DFT results

According to MS2, TiMoRu<sub>2</sub> [P4/mmm] (keeping the TiTaRu<sub>2</sub> lattice) has a density of states within about 0.2 eV of the Fermi level of 0.802 states/eV per atom and a mean Fermi velocity of 3.524 10⁵ m/s.